Calculated properties

Co2CrGa (Fm-3m) by r2SCAN meta-GGA => net spin moment 0.8 μB per atom; vs observed: saturation moment per atom = 0.752 μB (L2_1 Heusler)
tetragonal PdCuAsO (P4/nmm) by r2SCAN meta-GGA => net spin moment 0.0 μB per atom
SrCaFe2As2F2 (P4mm) by r2SCAN meta-GGA => net spin moment 0.0 μB per atom
monoclinic BaTi6O12 (C2/m) by r2SCAN+U => net spin moment 0.1 μB per atom
monoclinic K3Gd(BH4)6 (P21/c) by r2SCAN meta-GGA => net spin moment 0.2 μB per atom
rhombohedral MnTi(BO3)2 (R-3) by r2SCAN+U => net spin moment 0.0 μB per atom